Q: What does r²SCAN+rVV10 give for Sr3ScSb3 in P21/c?
A: The electric field gradient Vzz at Sc is 2.84 ×10²¹ V/m², the EFG asymmetry parameter η at the Sc site is 0.26, the size of the Sc NMR quadrupolar coupling CQ is 15.1 MHz and the highest Sc NQR frequency is 3.22 MHz.

Task: estimate the DFT (r2SCAN) result for triclinic Sr₄BiPt₄O₁₁ in P1̄.
Answer: electric field gradient Vzz at Bi -46.6 ×10²¹ V/m², EFG asymmetry parameter η at the Bi site 0.47, size of the Bi NMR quadrupolar coupling CQ 476 MHz and highest Bi NQR frequency 77.9 MHz

Q: What does DFT (r2SCAN) give for tetragonal La₂NiGa₄Sn₂ in I4/mmm?
A: The electric field gradient Vzz at La is -1.20 ×10²¹ V/m², the EFG asymmetry parameter η at the La site is 0.00, the size of the La NMR quadrupolar coupling CQ is 5.98 MHz, the highest La NQR frequency is 1.28 MHz, the electric field gradient Vzz at Ni is -0.02 ×10²¹ V/m² and the electric field gradient Vzz at Ga is 0.98 ×10²¹ V/m².

Q: What does DFT (r2SCAN) give for hexagonal Zr₆RuBi₂ in P6̄2m?
A: The electric field gradient Vzz at Ru is 18.1 ×10²¹ V/m², the EFG asymmetry parameter η at the Ru site is 0.00, the size of the Ru NMR quadrupolar coupling CQ is 201 MHz, the highest Ru NQR frequency is 60.2 MHz, the electric field gradient Vzz at Bi is 1.27 ×10²¹ V/m² and the EFG asymmetry parameter η at the Bi site is 0.00.